| formula | system | method | remark | ⟨ICOHP⟩ of Br–Ti bonds, added Br bound to 1 Ti [eV] | mean bromine–titanium bond order (ICOBI) for added bromine bound to 1 Ti |
|---|---|---|---|---|---|
| Br-covered TiN(100) at a coverage of 2.8 Br atoms/nm², starting from the clean surface | in-plane supercell area: 0.71 nm2 | r²SCAN+rVV10 | from a provisional projection | -3.76 | 0.77 |